{"compound": "Al2B6N5P3", "space_group": "P3m1, #156", "method": "r²SCAN", "remark": "doubtful", "me* [m₀]": 0.65}
{"compound": "HfVTi2N4", "space_group": "Pmm2", "method": "GGA-PBEsol", "minimum optical phonon frequency ω_min at the Γ point (imaginary modes negative) [1/cm]": 195.0, "electron-phonon coupling strength λ": 0.475, "electron mean free path λ (300 K) [nm]": 3.551}
{"compound": "PtPbF6", "space_group": "R-3, #148", "method": "GGA-PBEsol", "reciprocal of the direction-averaged inverse hole effective mass [m₀]": 2.217, "VRH shear modulus G [GPa]": 9.07, "Hill-averaged Young's modulus [GPa]": 21.58, "elastic modulus C11 [GPa]": 19.75, "elastic modulus C12 [GPa]": 0.38}
{"compound": "LuPdSi", "space_group": "P63/mmc, #194", "method": "GGA-PBEsol", "volume per atom [A^3/atom]": 17.7}
{"compound": "Mg2Si2P3As", "space_group": "C2", "method": "LDA", "formation enthalpy [eV per atom]": -0.40}
{"compound": "ScMo2Si2", "space_group": "P4/mbm, #127", "method": "LDA", "DOS within ~0.2 eV of EF [states/eV per atom]": 0.737}
{"compound": "InAl5N4Sb2", "space_group": "R3, #146", "method": "r²SCAN", "formation enthalpy [eV per atom]": -0.60}
{"compound": "NbRh5", "space_group": "Cmmm", "system": "+2.4% biaxial strain in the (001) plane, other dimensions held", "method": "MS1", "calculated bandgap energy [eV]": 0.00}